DFT results

bare W(110), full inhibitor layer of benzenethiol (bound by PhSH → C6H5S* + ½ H2), 1.48 nm² cell, 2.0 molecules per nm² | r2SCAN+rVV10 | average sulfur–tungsten distance for the bonds that attach the adsorbate to the surface 2.51 angstrom | average carbon–tungsten distance for the bonds that attach the adsorbate to the surface 2.45 angstrom | mean Bader (QTAIM) charge of a molecule's largest adsorbed fragment -1.78 e | inhibitor-induced change in the dipole moment of the cell, relative to the uninhibited surface, positive if its positive end points away from the surface 1.18 e Å